Computed values

ScGaN2 (space group C2/m)
functional: DFT-r2SCAN
shortest nearest-neighbor distance: 2.107 Å

BaZnO2(100) surface (space group Pnma), 14.9 Å film
functional: r2SCAN+SOC
electron affinity: 1.4 eV

Sn2GeSi2 (space group C2/m), aluminum-on-germanium substitution (AlGe), 1 in 6
functional: rev-vdW-DF2
DOS within ~0.4 eV of EF: 0.151 states/eV per atom

InAuAs2 (space group C2/m), neutral indium antisite on the arsenic site (InAs), 36-atom cell
functional: DFT-PBEsol
average outward relaxation of the first-neighbor shell around the defect: 0.111 Å
maximum host-atom displacement: 0.174 Å

YNiZn3(010) surface (space group P21/m), 8.0 Å film
functional: DFT-PBEsol
average nearest-neighbor distance: 2.468 Å
height difference between the highest and lowest nuclei in the film: 6.176 Å
shortest nearest-neighbor distance: 2.385 Å

V2Ir3Zn (space group P4/mmm), gold-on-zinc substitution (Au_Zn), 1 in 4
functional: MS0
remark: doubtful: it includes the strain energy of another functional's geometry
energy of substitution: 1.2 eV

MgHg3Te4 (space group P-43m)
functional: DFT-r2SCAN
a-axis lattice constant: 6.544 Å

Sc10SbAs7Se2 (space group Pm)
functional: r2SCAN+SOC
DOS within ~0.4 eV of EF: 0.263 states/eV per atom

α-CdP2, gold-on-cadmium substitution (AuCd), 1 in 8
functional: DFT-HSE06
remark: doubtful: it includes the strain energy of another functional's geometry
energy of substitution: 1.3 eV

InNiO3 (space group R3c), Sn substituting for Ni, 1 in 8
functional: DFT-PBEsol
remark: doubtful
total magnetic moment per cell: 7.999 Bohr magnetons

Ca2Pd3, film, in (110) orientation,, about 9 Å thick, with La for the outermost Ca
functional: DFT-HSE06
remark: doubtful: this k-mesh is coarse for a metal
WF: 3.2 eV

Li4SeO5 (space group C2/c), sulfur-on-selenium substitution (SSe), 1 in 4
functional: SCAN
remark: doubtful: it includes the strain energy of another functional's geometry
energy of substitution: -1.6 eV